First-principles data

Compound  System  Theory  Remark  Result
amorphous In-Ga-Zn-O (In:Ga:Zn = 1:3:6)  O atom (bonded to 2 In and 1 Zn at 1.90 to 2.11 Å), defect-free, quenched sample 3  LAK on r2SCAN geometries  such values missed their lab check; a learned potential made the glass  oxygen-17 quadrupolar coupling C_Q 5.44 MHz
amorphous In-Ga-Zn-O (In:Ga:Zn = 1:4:1)  O atom (bonded to 1 In, 1 Ga and 2 Zn; 3.33 Å from the defect) at an O vacancy (charge 0; the missing O was bonded to 1 In and 1 Ga; nearest metals Ga at 1.6 Å, In at 1.7 Å, Ga at 2.8 Å, Zn at 3.0 Å and Ga at 3.7 Å)  r2SCAN meta-GGA  such values missed their lab check; a learned potential made the glass  oxygen-17 quadrupolar coupling C_Q -2.67 MHz; asymmetry parameter η of the electric field gradient tensor 0.47
InGaZnO4 (amorphous)  O atom (bonded to 1 In, 1 Ga and 1 Zn; 3.19 Å from the defect) at interstitial H (charge -1; as H on metal; nearest metals In at 1.8 Å, In at 2.0 Å, Ga at 3.0 Å, Ga at 3.0 Å and In at 3.1 Å)  r2SCAN meta-GGA  such values missed their lab check; a learned potential made the glass; usually not the lowest form at this charge; includes a lasting rearrangement of the glass  oxygen-17 quadrupolar coupling C_Q 3.94 MHz; asymmetry parameter η of the electric field gradient tensor 0.65
amorphous In-Ga-Zn-O (In:Ga:Zn = 2:1:1)  O atom (bonded to 3 In; 3.89 Å from the defect) at an O vacancy holding one H (charge -1; as H on metal; the missing O was bonded to 1 Ga and 2 Zn; nearest metals Zn at 1.6 Å, Ga at 1.6 Å, Zn at 2.2 Å, Zn at 2.6 Å and In at 3.3 Å)  LAK on r2SCAN geometries  such values missed their lab check; a learned potential made the glass; the structure isn't a minimum in HSE06; it may ionize in a larger cell; metals trap two of the electrons, and in HSE06 such forms are almost never as stable as charge +1  oxygen-17 quadrupolar coupling C_Q 5.00 MHz
amorphous indium gallium oxide with an atomic In:Ga ratio of 2:1  O atom (bonded to 5 In at 2.23 to 2.39 Å), defect-free, quenched sample 2  r2SCAN meta-GGA  such values missed their lab check; a learned potential made the glass  oxygen-17 quadrupolar coupling C_Q -2.27 MHz; asymmetry parameter η of the electric field gradient tensor 0.61
amorphous In-Ga oxide (In:Ga = 3:1)  O atom (bonded to 3 In at 2.06 to 2.10 Å), defect-free, quenched sample 4  r2SCAN meta-GGA  such values missed their lab check; a learned potential made the glass  oxygen-17 quadrupolar coupling C_Q 4.43 MHz; asymmetry parameter η of the electric field gradient tensor 0.29
amorphous In-Ga-Zn-O (In:Ga:Zn = 3:1:1)  O atom (bonded to 2 In and 2 Ga; 3.33 Å from the defect) at interstitial H (charge -1; as H on metal; nearest metals In at 1.8 Å, Zn at 1.9 Å, Ga at 2.7 Å, In at 2.9 Å and In at 3.3 Å)  HSE06 on r2SCAN geometries  such values missed their lab check; a learned potential made the glass; usually not the lowest form at this charge; the sign means little, as η is near 1  oxygen-17 quadrupolar coupling C_Q -1.61 MHz
amorphous indium gallium oxide with an atomic In:Ga ratio of 1:1  O atom (bonded to 2 In and 2 Ga; 3.95 Å from the defect) at an O vacancy (charge +2; the missing O was bonded to 1 In and 2 Ga; nearest metals In at 2.1 Å, Ga at 2.2 Å, Ga at 2.3 Å, Ga at 2.7 Å and Ga at 3.2 Å)  r2SCAN meta-GGA  such values missed their lab check; a learned potential made the glass; includes a lasting rearrangement of the glass  oxygen-17 quadrupolar coupling C_Q -3.57 MHz; asymmetry parameter η of the electric field gradient tensor 0.22
amorphous In-Ga oxide (In:Ga = 1:2)  O atom (bonded to 1 In and 2 Ga; 3.94 Å from the defect) at an O vacancy holding one H (charge +1; as H on metal; the missing O was bonded to 4 Ga; nearest metals Ga at 1.8 Å, Ga at 2.0 Å, Ga at 2.2 Å, Ga at 2.2 Å and Ga at 3.3 Å)  HSE06 on r2SCAN geometries  such values missed their lab check; a learned potential made the glass  oxygen-17 quadrupolar coupling C_Q 5.31 MHz
amorphous In-Ga-Zn-O (In:Ga:Zn = 4:2:3)  O atom (bonded to 3 In; 3.99 Å from the defect) at interstitial H (charge +1; as a hydroxyl; nearest metals Zn at 2.4 Å, In at 2.5 Å, Zn at 2.6 Å, In at 2.7 Å and Ga at 3.0 Å)  LAK on r2SCAN geometries  such values missed their lab check; a learned potential made the glass  oxygen-17 quadrupolar coupling C_Q 4.29 MHz
amorphous indium gallium oxide with an atomic In:Ga ratio of 1:5  O atom (bonded to 3 Ga at 1.86 to 1.89 Å), defect-free, quenched sample 2  HSE06 on r2SCAN geometries  such values missed their lab check; a learned potential made the glass  oxygen-17 quadrupolar coupling C_Q 5.16 MHz
amorphous In-Ga-Zn-O (In:Ga:Zn = 1:3:2)  O atom (bonded to 1 In, 2 Ga and 1 Zn; to 1 In and 2 Ga without the defect; 2.27 Å from the defect) at an O vacancy (charge +2; the missing O was bonded to 1 In, 1 Ga and 1 Zn; nearest metals Zn at 2.4 Å, In at 2.5 Å, Ga at 2.8 Å, Zn at 3.1 Å and Zn at 3.3 Å)  r2SCAN meta-GGA  such values missed their lab check; a learned potential made the glass  oxygen-17 quadrupolar coupling C_Q -2.62 MHz; asymmetry parameter η of the electric field gradient tensor 0.78
amorphous In-Ga-Zn-O (In:Ga:Zn = 1:2:1)  O atom (bonded to 1 In and 2 Ga; 3.89 Å from the defect) at interstitial H (charge -1; as H on metal; nearest metals Zn at 1.8 Å, In at 1.9 Å, Zn at 2.8 Å, Ga at 3.0 Å and Zn at 3.2 Å)  HSE06 on r2SCAN geometries  such values missed their lab check; a learned potential made the glass; usually not the lowest form at this charge; includes a lasting rearrangement of the glass  oxygen-17 quadrupolar coupling C_Q 5.70 MHz
In2O3 (amorphous)  O atom (of a hydroxyl; neighbours In at 2.31 Å (which has 6 O), In at 2.32 Å (6 O), In at 2.49 Å (6 O); H at 0.970 Å; 0.97 Å from the defect) at interstitial H (charge -1; as a hydroxyl; nearest metals In at 2.6 Å, In at 2.7 Å, In at 2.7 Å, In at 2.8 Å and In at 2.9 Å)  HSE06 on r2SCAN geometries  such values missed their lab check; a learned potential made the glass; it may ionize in a larger cell; metals trap two of the electrons, and in HSE06 such forms are almost never as stable as charge +1  oxygen-17 quadrupolar coupling C_Q -6.09 MHz; asymmetry parameter η of the electric field gradient tensor 0.08
amorphous indium zinc oxide with an atomic In:Zn ratio of 1:2  O atom (bonded to 2 In and 2 Zn; 2.85 Å from the defect) (the higher in coupling of 2 such) at an O vacancy holding two H (charge 0; as two H on metals; the missing O was bonded to 4 In; nearest metals In at 2.3 Å, In at 2.6 Å, In at 2.6 Å, In at 2.8 Å and Zn at 3.0 Å)  LAK on r2SCAN geometries  such values missed their lab check; a learned potential made the glass  oxygen-17 quadrupolar coupling C_Q 2.72 MHz
amorphous gallium zinc oxide with an atomic Ga:Zn ratio of 1:1  O atom (bonded to 2 Ga and 2 Zn; to 2 Ga and 1 Zn without the defect; 2.59 Å from the defect) at an O vacancy holding one H (charge +1; as H on metal; the missing O was bonded to 2 Ga and 1 Zn; nearest metals Zn at 1.9 Å, Ga at 2.1 Å, Ga at 2.2 Å, Ga at 3.2 Å and Zn at 3.2 Å)  r2SCAN meta-GGA  such values missed their lab check; a learned potential made the glass  oxygen-17 quadrupolar coupling C_Q 2.29 MHz; asymmetry parameter η of the electric field gradient tensor 0.71